DFT results

Formula	System	Functional	Remark	log10 of net reaction events per site per second at 150 °C, disregarding competing reactions	log10 of net reaction events per site per second at 250 °C, disregarding competing reactions	log10 of net reaction events per site per second at 350 °C, disregarding competing reactions
clean (100)-oriented TiN surface	reaction RuCpEt(CO)2 → Ru(C5H5)Et(CO)* + CO* (RuCpEt(CO)2 = dicarbonyl(cyclopentadienyl)(ethyl)ruthenium) at a full inhibitor layer of aniline (bound by aniline → C6H6N* + ½ H2; 4.5 per nm²), A = 1.78 nm², P = 10 Pa	transition-state theory on r2SCAN+rVV10	not checked against measurements; from a constrained structure, not a true saddle; the final products' energy is unknown; with estimated vibrations	-39.4	-32.3	-27.4